Calculated properties

Within r2SCAN with semicore states, an O atom (bonded to 2 In and 1 Ga at 1.89 to 2.04 Å) in amorphous InGaZnO4 of low density (4.75 g/cm³) (defect-free, quenched sample 8) (remark: such values missed their lab check; a learned potential made the glass) is found to have a quadrupole coupling C_Q of ¹⁷O of 4.62 MHz.
Within r2SCAN meta-GGA, an O atom (bonded to 2 Ga; 1.45 Å from the defect) at interstitial H (charge +1; as a hydroxyl; nearest metals Ga at 2.2 Å, Ga at 2.3 Å, Ga at 2.6 Å, Ga at 2.8 Å and Ga at 3.4 Å) in non-crystalline Ga-Zn oxide of metal composition Ga:Zn = 2:1 (remark: such values missed their lab check; a learned potential made the glass) is found to have a quadrupole coupling C_Q of ¹⁷O of -5.11 MHz and a field-gradient asymmetry η of 0.76.
Within r2SCAN meta-GGA, an O atom (bonded to 1 In and 4 Zn; 3.98 Å from the defect) at an O vacancy holding one H (charge +1; as H on metal; the missing O was bonded to 1 In and 3 Zn; nearest metals Zn at 1.9 Å, Zn at 2.0 Å, In at 2.3 Å, Zn at 2.4 Å and Zn at 3.1 Å) in amorphous In-Zn oxide (In:Zn = 1:3) (remark: such values missed their lab check; a learned potential made the glass; the sign means little, as η is near 1) is found to have a quadrupole coupling C_Q of ¹⁷O of 1.61 MHz and a field-gradient asymmetry η of 0.95.
An O atom (bonded to 1 In, 1 Ga and 1 Zn; 3.11 Å from the defect) at an O vacancy holding one H (charge +1; as H on metal; the missing O was bonded to 2 In, 1 Ga and 1 Zn; nearest metals In at 1.8 Å, Zn at 2.2 Å, Ga at 2.2 Å, In at 2.5 Å and Zn at 3.4 Å) in amorphous In-Ga-Zn oxide (In:Ga:Zn = 1:3:6) was studied in HSE06 on r2SCAN geometries (remark: such values missed their lab check; a learned potential made the glass; includes a lasting rearrangement of the glass), where its quadrupole coupling C_Q of ¹⁷O equals 4.74 MHz.
Within r2SCAN meta-GGA, an O atom (bonded to 2 In and 1 Ga; 3.22 Å from the defect) at interstitial H (charge +1; as a hydroxyl; nearest metals Ga at 2.4 Å, Zn at 2.8 Å, In at 2.8 Å, In at 3.4 Å and In at 3.5 Å) in amorphous In-Ga-Zn oxide (In:Ga:Zn = 2:3:1) (remark: such values missed their lab check; a learned potential made the glass) is found to have a quadrupole coupling C_Q of ¹⁷O of 5.07 MHz and a field-gradient asymmetry η of 0.47.
Within r2SCAN meta-GGA, an O atom (bonded to 3 In and 1 Zn at 2.11 to 2.26 Å) in non-crystalline In-Zn oxide of metal composition In:Zn = 5:1 (quenched structure 2, no defects) (remark: such values missed their lab check; a learned potential made the glass) is found to have a quadrupole coupling C_Q of ¹⁷O of -1.47 MHz and a field-gradient asymmetry η of 0.46.
Within HSE06 on r2SCAN geometries, an O atom (neighbours Ga at 1.84 Å (which has 3 O), In at 2.13 Å (6 O), In at 2.15 Å (6 O); 3.07 Å from the defect) at an O vacancy (charge 0; the missing O was bonded to 1 In, 1 Ga and 1 Zn; nearest metals Zn at 1.5 Å, Ga at 1.7 Å, In at 2.1 Å, Ga at 2.9 Å and Zn at 3.5 Å) in amorphous indium gallium zinc oxide with an atomic ratio of In:Ga:Zn = 2:1:1 (remark: such values missed their lab check; a learned potential made the glass; the sign means little, as η is near 1) is found to have a quadrupole coupling C_Q of ¹⁷O of 3.95 MHz and a field-gradient asymmetry η of 0.91.
Within r2SCAN meta-GGA, an O atom (bonded to 2 Ga and 1 Zn at 1.86 to 1.99 Å) in amorphous indium gallium zinc oxide with an atomic ratio of In:Ga:Zn = 1:3:2 (quenched structure 3, no defects) (remark: such values missed their lab check; a learned potential made the glass) is found to have a quadrupole coupling C_Q of ¹⁷O of 4.38 MHz and a field-gradient asymmetry η of 0.23.
An O atom (bonded to 2 In and 2 Zn; 2.88 Å from the defect) at interstitial H (charge +1; as a hydroxyl; nearest metals Zn at 2.4 Å, Zn at 2.6 Å, Zn at 2.9 Å, In at 2.9 Å and In at 3.4 Å) in amorphous indium gallium zinc oxide with an atomic ratio of In:Ga:Zn = 1:1:2 was studied in HSE06 on r2SCAN geometries (remark: such values missed their lab check; a learned potential made the glass; the sign means little, as η is near 1), where its quadrupole coupling C_Q of ¹⁷O equals -1.78 MHz.